First-principles data

| crystal | symmetry | case | theory | result |
|---|---|---|---|---|
| Sr2TiNbO6 | #87 | K-on-Sr substitution (K_Sr), on 1 of 6 sublattice sites | r2SCAN | ΔE_sub 1.53 eV |
| Y3InO6 | #7 | - | r2SCAN+D3(BJ) | E_form -3.36 eV/atom |